Calculated properties

formula  symmetry  case  method  remark  result
H-terminated Si(001)-(2×1) except at the reaction site  -  reaction PH2* + H* → PH* + H2(g) (elimination from an adsorbed fragment; the group's H leaves with the other site's H, and its P atom bonds to that site) at neighbouring atoms of two dimers in one row (Si-PH2 and Si-H), slab model with a 2.36 nm² lateral cell  RPBE//r²SCAN+rVV10  not checked against measurements  reaction energy ΔE_r to the isolated products 1.34 eV; ΔE_r to the adsorbed product state, prior to desorption 1.37 eV; product desorption energy -0.03 eV
4H-SiC  P63mc  O on C's site next to a vacancy of Si, in its lowest form at each charge  DD-r²SCAN  not checked against measurements  lowest eigenvalue of the elastic dipole tensor in charge state -1, with the Fermi level at the VBM (positive for lattice expansion) -5.2 eV; median eigenvalue of P_ij for q = -1 and E_F = E_v (positive = lattice expansion) 0.7 eV; largest eigenvalue of the defect force-dipole tensor at charge -1, with the Fermi level at the valence band edge (positive when the defect expands the lattice) 4.2 eV
hydroxylated wurtzite ZnO(0001), with 5.6 bridging OH per nm²  -  C atom (in C5H7O2; bonded to O and 2 C; one of 2 alike) of reacted acetylacetone (enol) (split into C5H7O2 (on Zn) and H (on O)), coverage 0.92 per nm²  r²SCAN ΔSCF on r²SCAN+rVV10 geometries  the slab has an unscreened polarization field; the slab's own field lowers the top's lines by roughly 0.2 eV against the substrate's; other products may be lower; less sure, as electrons probably drifted into a level that the hole pulls down  binding energy E_b of the carbon 1s level with respect to the vacuum level of the surface without adsorbates (calibrated to one measured line) 290.43 eV
ionizing electron–MnCl(CO) collision producing MnCl + CO⁺ + 2e in the gas phase  -  -  r²SCAN-D4//ωB97X-D3(BJ)  not checked against measurements  E_th (thermochemical, 0 K) 14.79 eV
ZrO2 (polar orthorhombic, No. 29) doped with Y and Ta on 3.12% and 3.12% of the cation sites respectively  -  zero stress, single Zr30YTaO64 SQS, lowest-energy unconstrained switching path found, 32 f.u. reversed  r²SCAN  not checked against measurements  ferroelectric switching barrier 33.4 meV per formula unit
gaseous CdMe  -  name: methylcadmium  ωB97X-D3(BJ)  -  Hirshfeld charge q(Cd) 0.20 e; net Hirshfeld charge on the Me ligand -0.20 e; spin population (Hirshfeld) of the cadmium atom 0.69; Hirshfeld-partitioned spin population of the methyl fragment 0.31
the gas-phase dissociative ionization e⁻ + NEtMe → CH3NCHCH3 + H⁺ + 2 e⁻  -  parent molecule: ethylmethylaminyl radical  r²SCAN-D4//ωB97X-D3(BJ)  not checked against measurements  E_th (thermochemical, 0 K) 15.03 eV
SiO2 on the {0001} faces of 4H-SiC  -  Si atom (bonded to 4 C at 1.89 Å; 3.6 Å from the defect's centre; 5.7 Å into the 4H-SiC from the interface at the Si face (0001) of 4H-SiC) at interstitial H (charge -1; 2.5 Å into the 4H-SiC from the interface at the Si face (0001) of 4H-SiC) in a stack  PBEsol ΔSCF on HSE06 geometries  atoms' shifts narrowly missed their lab check; one small model of the interface; the frozen core made Si's shifts 12% too large in test molecules  Si 2p BE shift vs. the same atom without the defect -0.43 eV; initial-state contribution to the Si 2p core-level shift relative to the same atom without the defect -0.44 eV; final-state contribution to the Si 2p core-level shift relative to the same atom without the defect 0.01 eV
free pair of neutral strontium and cadmium atoms  -  lowest electronic state found, interaction energy divided by the bare nuclear Coulomb repulsion  scalar-relativistic r²SCAN  not checked against measurements  ratio of the interatomic potential to the unscreened nuclear Coulomb repulsion at 0.7 Å 0.0245; ratio of the interatomic potential to the unscreened nuclear Coulomb repulsion at 0.8 Å 0.0169; ratio of the interatomic potential to the unscreened nuclear Coulomb repulsion at 0.9 Å 0.0116; ratio of the interatomic potential to the unscreened nuclear Coulomb repulsion at 1 Å 0.00810; ratio of the interatomic potential to the unscreened nuclear Coulomb repulsion at 1.1 Å 0.00578; ratio of the interatomic potential to the unscreened nuclear Coulomb repulsion at 1.2 Å 0.00421
C substituting for S in free-standing monolayer 1T-ZrS2  -  -  r²SCAN+rVV10  one charge is never the lowest in HSE06 (negative U); such values missed their lab check  (+2/+1) level relative to the valence band maximum 0.49 eV; (+2/+1) level's depth below the conduction band minimum 1.04 eV; vacuum-referenced (+2/+1) charge transition level -6.31 eV; (−1/−2) level relative to the valence band maximum 0.81 eV; (−1/−2) level's depth below the conduction band minimum 0.72 eV; vacuum-referenced (-1/-2) charge transition level -5.99 eV
lanthanum and fluorine co-doped monoclinic Hf0.5Zr0.5O2 (P21/c) with cation-site and anion-site dopant fractions of 3.12% and 1.56% respectively  -  fully relaxed Zr16Hf15LaO63F supercell, one special quasi-random structure  r²SCAN+rVV10  -  effective coordination number around La 6.8; average first-shell bond length of La 2.344 Å; effective coordination number around Hf 6.7; average first-shell bond length of Hf 2.129 Å; effective coordination number around Zr 6.7; average first-shell bond length of Zr 2.143 Å
SiH3I* → SiH2I* + H* on the Si-terminated TaSi2(10-12) surface  -  -  harmonic transition-state theory on r²SCAN+rVV10//rev-vdW-DF2  the same calculation in rev-vdW-DF2 missed its lab check on barriers; it probably has a faster way to split; the saddle is mainly another motion than the bond's breaking  log10 k_f(200 °C) in s⁻¹ 11.1; log10 k_f(300 °C) in s⁻¹ 11.3; log10 k_f(400 °C) in s⁻¹ 11.4; log10 of the reverse rate constant in s⁻¹ at 300 °C, per site at unit coverages 1.9; log10 of the fraction of gas-phase collisions with the surface that lead to reaction at 300 °C -0.9